r2SCAN meta-GGA run on Nb5Ti (space group C2/m, monoclinic), Hf-for-Ti substitution (Hf_Ti), 1 in 4 finished: near-Fermi-level density of states (DOS, window half-width ≈ 0.4 eV) = 1.385 states/eV per atom
r2SCAN meta-GGA run on RuMn5Nb6 (0 0 1) (space group Immm, orthorhombic), 6.5 Å film finished: net magnetic moment μ = 0.7 μB per atom
DFT (PBEsol) run on In4AlP4As (space group I-4m2) finished: E_form = -0.3 eV/atom
LDA+U run on CrLi2F6 (space group P4_2/mnm, tetragonal), neutral F vacancy (V_F) (site 1 of 2), 36-atom cell finished: net spin magnetisation per cell = 9 μB, largest single-site spin moment (m_max) = 2.603 μB
PBEsol+SOC run on Al6Ni3Co2Ru (space group Pmm2, orthorhombic) finished: near-Fermi-level density of states (DOS, window half-width ≈ 0.4 eV) = 0.444 states/eV per atom, largest single-site spin moment (m_max) = 0.435 μB, largest orbital moment magnitude on any atom = 0.020 μB
r2SCAN+rVV10 run on NiRu3Mo2 (11-20) (space group P3m1, trigonal), 5.4 Å film finished: work function Φ = 4.4 eV
HISS run on Ta8V3Mo (space group I4mm) finished: near-Fermi-level density of states (DOS, window half-width ≈ 0.4 eV) = 0.829 states/eV per atom, mixing enthalpy with respect to P4/mmm Ta2Mo and P4/mmm Ta2V = -7.264 meV/atom
ωB97X run on Sr3Ba3As4P2 (space group P-62m, hexagonal), neutral As-on-P antisite defect (As_P), 36-atom cell finished: theoretical width of the largest electronic gap close to EF = 5.307 eV, theoretical HOMO-LUMO gap = 5.307 eV
HSE06 hybrid DFT run on Ga4InBP6 (space group Cm, monoclinic) finished: theoretical band gap Eg = 1.4 eV
DFT (PBEsol) run on epsilon-Fe2N-type W2C, Mo-for-W substitution (Mo_W), 1 in 18 finished: near-Fermi-level density of states (DOS, window half-width ≈ 0.4 eV) = 0.550 states/eV per atom
DFT-LDA run on Ga2NiRuLa (1 0 0) (space group P4/nmm, tetragonal), 8.7 Å film (remark: doubtful: it includes the strain energy of another functional's geometry) finished: surface energy σ = 1.5 J/m²
HSE12s run on VTaO4 (space group C2/m), neutral O vacancy (site 2 of 4), 36-atom cell finished: theoretical width of the largest electronic gap close to EF = 1.021 eV, theoretical HOMO-LUMO gap = 1.021 eV, net spin magnetisation per cell = 14 μB, largest single-site spin moment (m_max) = 2.188 μB
DFT (PBEsol) run on Sn3Ge7Si2 (space group P3m1, trigonal), Bi-for-Sn substitution (Bi_Sn) (next to 1 Ge and 3 Sn), 1 in 9 finished: near-Fermi-level density of states (DOS, window half-width ≈ 0.4 eV) = 0.243 states/eV per atom
DFT (PBEsol) run on HfGeO4 (space group P21212) finished: S-wave velocity of the polycrystalline material = 3.142 km s⁻¹, Debye temperature from elastic constants = 477.1 K
DFT (PBEsol) run on V2Ti3C5, (010)-cut slab, about 8 Å thick, with Cr for the outermost Ti finished: work function Φ = 4.5 eV
DFT (PBEsol) run on SnHfGe2O8 (0 1 0) (space group Cmmm, orthorhombic), 9.9 Å film finished: surface energy σ = 1.3 J/m²
DFT (PBEsol) run on AuWTa2 (space group Ama2, orthorhombic) finished: near-Fermi-level density of states (DOS, window half-width ≈ 0.4 eV) = 1.059 states/eV per atom, mixing enthalpy with respect to Pm-3n W3Au and Pm-3n Ta3Au = -5.214 meV/atom
DFT (PBEsol) run on BiZrHf (space group I4mm, tetragonal) finished: Debye temperature from elastic constants = 258.6 K
r2SCAN meta-GGA run on RhRb3F6 (space group P-1, triclinic), Ti-for-Rh substitution (Ti_Rh), 1 in 4 (remark: doubtful) finished: theoretical width of the largest electronic gap close to EF = 0.985 eV
SevenNet-l3i5 (machine-learned potential) run on GaFeMn2 (space group P4/mmm, tetragonal), neutral Mn vacancy (V_Mn), 32-atom cell, from the pure elements finished: ΔEf = 0.7 eV
HSE06 hybrid DFT run on CaO2 (0 0 1) (space group Immm, orthorhombic), 6.8 Å film finished: avg. NN distance rNN = 1.763 Å, slab thickness d between the centres of the outermost atoms = 4.586 Å, closest atom–atom distance = 1.464 Å
r2SCAN meta-GGA run on Lu3Li3Se5S (space group Cm, monoclinic) (remark: doubtful) finished: CBM effective mass = 0.43 m₀
MACE-MPA-0 (machine-learned potential) run on PdTi4S8 (space group I-4m2, tetragonal) (remark: without LO-TO splitting) finished: maximum zone-center phonon frequency (no LO-TO splitting) = 369 1/cm
r2SCAN+rVV10+SOC run on La6NiSn2 (space group Fm-3m) finished: near-Fermi-level density of states (DOS, window half-width ≈ 0.4 eV) = 0.996 states/eV per atom